compound & space group & theory & remark & formation energy [eV/atom] \\
\hline
Ba$_2$BO$_3$Cl & P$\bar{3}$m1, #164 & LAK & doubtful: it includes the strain energy of another functional's geometry & -3.09 \\
HfTiPdCu & P4mm, #99 & PET-OMat-S (machine-learned potential) & - & -0.39 \\
A15 Ti$_3$Pd & - & PET-OMAD-S (machine-learned potential) & - & -0.38 \\
ZrAg$_2$In & P4mm, #99 & DFT-LDA & - & -0.15 \\
Be$_2$Si$_2$P$_3$Bi & C2, #5 & WC & doubtful: it includes the strain energy of another functional's geometry & -0.15 \\
Pd$_2$AgSb & Fm$\bar{3}$m, #225 & GAM & - & -0.39 \\
Li$_2$AgBiCl$_6$ & R3, #146 & optB88-vdW & doubtful: it includes the strain energy of another functional's geometry & -1.43 \\
FeSc$_3$N & Pm$\bar{3}$m, #221 & DFT (PBEsol) & - & -0.71 \\
Ag$_2$BiGaO$_4$ & P$\bar{3}$m1, #164 & WC & doubtful: it includes the strain energy of another functional's geometry & -0.86 \\
MgCdPb2P4 & I-4 & BEEF-vdW & - & -0.01 \\
HfCuGa$_2$ & P4/mmm, #123 & r2SCAN-L & - & -0.35 \\
BaSr$_3$Cu$_4$Sb$_4$ & C2/m, #12 & DFT-LDA & doubtful: it includes the strain energy of another functional's geometry & -0.70 \\
Hf$_2$RuPd & Fm$\bar{3}$m, #225 & PET-OMAD-S (machine-learned potential) & - & -0.65 \\
Mg$_6$TaNbN$_6$ & Amm2, #38 & r2SCAN meta-GGA & - & -0.95 \\
CsRb$_5$Au$_2$C$_8$N$_8$ & P1, #1 & DFT (PBEsol) & doubtful: the cell isn't fully relaxed & -0.13 \\
TiNiCo5 & P4/mmm & r2SCAN meta-GGA & doubtful & 0.16 \\
chalcopyrite CuAlS$_2$ & - & HSE06 hybrid DFT & - & -0.97 \\
Ba$_2$CuSe$_3$ & Immm, #71 & mBEEF & - & -1.54 \\
ZrRh$_2$ & Fd$\bar{3}$m, #227 & HSE06 hybrid DFT & doubtful: it includes the strain energy of another functional's geometry & -0.73 \\
NbRuAs & F$\bar{4}$3m, #216 & DFT-LDA & - & -0.48 \\
MgPt$_2$Sn & I4/mmm, #139 & r2SCAN+SOC & - & -0.58 \\
InGa$_2$Al & P4/mmm, #123 & DFT (PBEsol) & - & 0.09 \\
MgBiS2Br & C2/m & PET-MAD-S 1.6 (machine-learned potential) & - & -1.15 \\
Na2SiTeO6 & R3 & r2SCAN meta-GGA & - & -1.97 \\